ωB97M-V/SMD//B3LYP-D4 predicts that Si–N bond cleavage in Si(OH)3-NHBH2 (a cluster model of SiBN) by HF together with H3O⁺ in aqueous solution (3 further explicit waters, etchant at 1 mol/L, its parts already together, associative path) (remark: this method missed its lab check; ωB97M-V's Si-N barriers are far below those from measured etch rates) has an electronic part (gas phase) of the Gibbs activation barrier at 25 °C of -38.0 kJ/mol, a ΔΔG‡_solv (continuum model, 25 °C) of 27.6 kJ/mol, a zero-point vibrational energy (ZPVE) contribution to the Gibbs energy of activation at 25 °C of 15.5 kJ/mol, a thermal enthalpy component of the free energy barrier at 25 °C of -2.7 kJ/mol and an activation entropy term −TΔS‡ at 25 °C of 59.1 kJ/mol.

PBEsol (partly with r2SCAN force constants) + T-matrix and Boltzmann transport gives interstitial Cu in 4H-SiC (space group P63mc) (4H polytype, charge +1, no free-carrier scattering, 1e20 defects/cm³, averaged over directions) (remark: the same calculation in r2SCAN missed its lab check on dopants that give free carriers; the defect's scattering is probably a little low; from a small supercell, whose images affect the defect strongly) a phononic thermal conductivity kph at 200 K of 277 W/(m·K), a phononic thermal conductivity kph at 400 K of 128 W/(m·K) and a phononic thermal conductivity kph at 600 K of 87.5 W/(m·K).

HSE06 on r2SCAN+rVV10 geometries predicts that layered hexagonal (held flat) Al0.75Sc0.25N with Ga on 8.33% of the cation sites (clamped to the wurtzite phase's (0001) plane at +3% biaxial strain, one quasi-random Al32Sc12Ga4N48 cell) (remark: this method missed its lab check) has a computed E_gap (counting any defect levels) of 3.0 eV.

r2SCAN meta-GGA predicts that crystalline SiGe (F-43m) containing 6.25 Tl_Si impurities per hundred Si sites (1.5×10²¹ cm⁻³) (ordered alloy, periodic array of neutral dopants, at the undoped r2SCAN lattice, no spin-orbit coupling) (remark: not checked against measurements) has a depth of the Fermi level below the VBM of 0.395 eV and an EC − EF of 0.953 eV.

r2SCAN+rVV10 gives the reaction Si-H* + MoO2Cl2 → Si-(MoO2Cl2·H)* on Si(100)-(2×1), with one H on each dimer atom (1.18 nm² cell) a H–Mo separation at the saddle point for the bond that forms of 1.85 Å, an O–Si separation at the saddle point for the bond that forms of 1.96 Å, a dTS(Si–H) of the bond cleaved in the reaction of 1.66 Å and a lower bound on the magnitude of the imaginary vibrational frequency at the transition state of 81 cm-1.

transition-state theory on r2SCAN+rVV10 gives bis(ethylbenzene)molybdenum adsorbed on a full inhibitor layer of acetylacetone (enol) (bound by Hacac + NH2* → C5H7O2* + NH3; 3.4 per nm²) on NH2/NH-terminated amorphous Si3N4 (4.3 NH2/nm², 4.3 NH/nm²) (1.16 nm² cell) (remark: not checked against measurements; one patch of a glass that a learned potential made; the slab has a lower form; with estimated vibrations) an activation energy for molecular desorption from the Arrhenius equation at 250 °C of 0.74 eV, a lg(A/s⁻¹) for desorption of the undissociated molecule, T = 250 °C of 18.4, a log10[k_des,mol (s⁻¹)] at 150 °C of 9.7, a log10[k_des,mol (s⁻¹)] at 250 °C of 11.4 and a log10[k_des,mol (s⁻¹)] at 350 °C of 12.5.

ωB97M-V//r2SCAN+rVV10 gives the etch step (*O)Si(CH3)3 + HF(g) + NH3(g) → (*O)SiF(CH3)2 + CH4(g) + NH3(g) (HF replacing CH3, with NH3 as the proton's relay) on α-cristobalite SiO2(101) with 2.4 OSiMe3 and 2.4 OH per nm² (1.63 nm² cell) (remark: not checked against measurements) a total co-adsorption energy of the two molecules in the initial state, negative for binding of -1.35 eV, a ΔE_rxn (separated reactants → separated products) of -1.77 eV, a best-site net reaction energy including product desorption, relative to the separated reactants of -1.92 eV and an energy of the adsorbed products relative to the separated reactants, before desorption of -2.41 eV.

DD-RSH-CAM predicts that a magnesium interstitial defect in hexagonal boron nitride (remark: a lower state may be missing; the carriers may be the host's own; this method missed its lab check) has a transition level ε(2+/+) measured from the VBM of 4.65 eV, a transition level ε(2+/+) measured down from the CBM of 2.08 eV, a transition level ε(+/0) measured from the VBM of 5.15 eV and a transition level ε(+/0) measured down from the CBM of 1.58 eV.

CCSD(T)//ωB97X-D3(BJ) predicts that the gas-phase dissociative electron attachment e⁻ + ScH(NHMe)2 → ScH(NHMe) + NHMe⁻ (remark: not checked against measurements) has a minimum energy thermochemically required for the reaction at 0 K of 3.81 eV.

PBE0-D3(BJ)/SMD//B3LYP-D4 with 12 explicit outer waters predicts that the aqueous equilibrium [VO2(H2O)4]⁺ + C3H4O4 ⇌ [VO2(C3H4O4)(H2O)3]⁺ + H2O (ligand, in any protonation state: malonate) (remark: not checked against measurements, and ωB97M-V/SMD's mean absolute error on binding constants is 1.8 log units) has a logarithm of the equilibrium constant (log_10 K) at 25 °C of -3.7.

r2SCAN with semicore states predicts that an O atom (bonded to 1 In, 1 Ga and 1 Zn at 1.87 to 2.06 Å) in low-density a-InGaZnO4 model with ρ = 5.24 g·cm⁻³ (defect-free, quenched sample 5) (remark: such values missed their lab check; a learned potential made the glass) has an electric quadrupole coupling constant C_Q of the O-17 nucleus of 5.05 MHz.

GGA-PBEsol gives monoclinic ZrO2, space group P21/c (clamped to the polar phase's (011) plane at +2% biaxial strain, in its own lowest orientation) (remark: not checked against measurements) an orientationally averaged static dielectric constant, clamped cell of 23.0, a static permittivity normal to the film (at fixed strain, with its long axis at about 45° to the film's normal, its twofold axis in the film's plane and the normal within its obtuse angle) of 24.2, a mean electronic dielectric constant of 5.56, a smallest principal component of the clamped static dielectric tensor of 20.4, an intermediate principal static κ at fixed strain of 23.7 and a maximum principal static dielectric constant, strain-clamped of 24.9.